Simulation summary

## Ge1 Ni1 Pt1 Si1 [Pm, No. 6]
DFT (PBEsol) results
mean interatomic distance between nickel and its 10 nearest neighbouring atoms: 2.560 angstrom

## Ge2 Ni1 Pd1 [P21/m, No. 11], 1 + 1 superlattice
DFT (PBE) results
mean interatomic distance between nickel and its 10 nearest neighbouring atoms: 2.645 angstrom
mean interatomic distance between palladium and its 10 nearest neighbouring atoms: 2.724 angstrom

## Ni2GeSi [P21/m]
DFT (PBE) results
mean interatomic distance between nickel and its 10 nearest neighbouring atoms: 2.543 angstrom

## ordered NiSi0.75Ge0.25 [Pm, No. 6]
DFT (PBE) results
mean interatomic distance between nickel and its 10 nearest neighbouring atoms: 2.518 angstrom

## Ni1 Pd1 Pt2 Si4 [Pm, No. 6], 2 + 2 superlattice
DFT (PBE) results
mean interatomic distance between nickel and its 10 nearest neighbouring atoms: 2.578 angstrom
mean interatomic distance between palladium and its 10 nearest neighbouring atoms: 2.661 angstrom

## Co2 Ge1 Ni1 Pd1 Si3 [Pm, No. 6], 1 + 1 superlattice
DFT (PBEsol) results
mean interatomic distance between nickel and its 10 nearest neighbouring atoms: 2.561 angstrom
mean interatomic distance between palladium and its 10 nearest neighbouring atoms: 2.586 angstrom